Computed values

DFT-LDA run on NbCoPb in F-43m, (110) surface, 10.6 Å film finished: CBM depth below vacuum = 4.5 eV
GGA-PBEsol run on antifluorite lithium oxide (111), 15.9 Å thin film finished: CBM depth below vacuum = 0.9 eV
r2SCAN+rVV10 run on Sc2AlN3, (10-10) film, about 8 Å thick ({211} on the underlying cubic axes) finished: CBM depth below vacuum = 3.0 eV
GGA-PBEsol run on rhombohedral Li2TaNbO6 (11-20) in #148, 10.3 Å thin film finished: CBM depth below vacuum = 3.9 eV
HSE run on hexagonal HgS (mercury sulfide) in #186, (10-10) slab, 10.8 Å thin film finished: CBM depth below vacuum = 4.7 eV
HSE06@PBE run on monoclinic TaNO (001) in #12, 12.8 Å thin film finished: CBM depth below vacuum = 3.9 eV
HSE06@PBE run on PbSn3O4 in Amm2, sheet, 1 layer (remark: doubtful) finished: CBM depth below vacuum = 1.9 eV
PBE+D3(BJ) run on rhombohedral NaLaO2 (sodium lanthanum oxide) in #166, (11-20) slab, 7.2 Å thin film finished: CBM depth below vacuum = 1.2 eV
PBEsol+D3(BJ) run on monoclinic MgCdCl2Br2 in #8, 2D sheet, number of layers: 2 (remark: doubtful) finished: CBM depth below vacuum = 3.9 eV
DFT-LDA run on triclinic Re3Se4Cl in #2, 2D sheet, number of layers: 2 finished: CBM depth below vacuum = 5.4 eV
GGA-PBE run on trigonal Al3PAs2 (11-20) in #156, 4.0 Å thin film finished: CBM depth below vacuum = 3.7 eV
DFT-LDA run on Mo3Se2S4 in P1, sheet, 2 layers (remark: doubtful) finished: CBM depth below vacuum = 4.3 eV